Computed values

Within HSE, a (10-1) slab of monoclinic La2NiMnO6 (O termination above O and O, from the bulk band edges) is found to have an EA of 3.71 eV.

A (11-2) slab of BiCuO2 in P21/m (BiO termination above CuO, from the bulk band edges) was studied in r2SCAN+rVV10, where its EA equals 3.57 eV.

A (110) slab of scheelite-type BaMoO4 (O termination above O, from the bulk band edges) was studied in HSE, where its EA equals 2.62 eV.

A (01-12) slab of AgIrF6 in R-3 (F termination above 2 F, from the bulk band edges) was studied in r²SCAN, where its EA equals 7.21 eV.

A (10-1) slab of RbMnF4·H2O in C2/c (H termination above HO, from the bulk band edges) was studied in HSE, where its EA equals 3.70 eV.

A (01-12) slab of Rb3Sc2Cl9 in R-3c (a half layer of Cl termination above Rb, from the bulk band edges) was studied in HSE, where its EA equals 2.91 eV.

The (001) surface of Ag(AsF6)F in Pnma (ending in 2 F (out of AsF2) over F, As (out of AsF2) and F, from the bulk band edges) was studied in HSE, where its EA equals 8.19 eV.

Within HSE, a (100) slab of stibnite Sb2S3 (S termination above Sb, from the bulk band edges) is found to have an EA of 3.95 eV.

Within r²SCAN, a (100) slab of CuCdVO4 in Cmcm (O termination above CuCdVO2, from the bulk band edges) is found to have an EA of 3.85 eV.

A (100) slab of AgGaGeO4 in I-4 (O termination above O and AgGaGe, from the bulk band edges) was studied in HSE, where its EA equals 5.74 eV.

A (100) slab of C3H9Cl3MnN2O2 in Pca21 (H termination above H, from the bulk band edges) was studied in r2SCAN+U+rVV10, where its EA equals 1.59 eV.

Within r²SCAN, the (100) surface of Al2GeO4F2 in Pnma (ending in 2 O over O, from the bulk band edges) is found to have an EA of 4.39 eV.

Within r²SCAN, a (110) slab of Mn2GeS4 in Pnma (a half layer of Mn termination above 2 S, GeS2, Mn, a half layer of Mn and Mn, from the bulk band edges) is found to have an EA of 2.96 eV.

Within r²SCAN, a (010) slab of TlMoO2(PO4) in Fddd (2 O termination above 4 O, from the bulk band edges) is found to have an EA of 3.92 eV.

Within r2SCAN+rVV10, a (110) slab of stannite-type Cu2HgSiTe4 (Te termination above 2 Cu, from the bulk band edges) is found to have an EA of 4.90 eV.

A (10-14) slab of SrHf4(AsO4)6 in R-3 (O termination above Hf2O2, from the bulk band edges) was studied in HSE, where its EA equals 2.25 eV.

A (11-20) slab of CaTa4O11 in P6322 (2 O termination above a half layer of O, 2 Ta, 2 O, Ta and 2 O, from the bulk band edges) was studied in r²SCAN, where its EA equals 4.05 eV.

Within HSE, a (100) slab of TiSnO3 in P21/m (Sn termination above O, from the bulk band edges) is found to have an EA of 2.49 eV.

A (110) slab of YCuHfS4 in Imma (a half layer of Cu termination above YHfS4, from the bulk band edges) was studied in HSE, where its EA equals 4.61 eV.

Within r²SCAN, a (101) slab of chalcopyrite MgSnP2 (a half layer of P termination above Mg, P and Sn, from the bulk band edges) is found to have an EA of 3.23 eV.

Within r2SCAN+rVV10, a (10-10) slab of γ-In2Se3 (Se termination above a half layer of Se, 2 In, a half layer of Se and Se, from the bulk band edges) is found to have an EA of 4.23 eV. Experimentally, In2Se3 (α) has an electron affinity of 3.6 eV (nanostructure, 57 nm thick nanosheet).

Within r2SCAN+rVV10, a (001) slab of L-SbOF (Sb termination above O, from the bulk band edges) is found to have an EA of 1.71 eV.

Within r²SCAN, a (111) slab of ordered Hf0.875Ti0.125O2 in P-1 (4 O termination above 4 O and 4 O, from the bulk band edges) is found to have an EA of 3.90 eV.

A (100) slab of NaH in Fm-3m (NaH termination above NaH, from the bulk band edges) was studied in r²SCAN, where its EA equals 0.19 eV.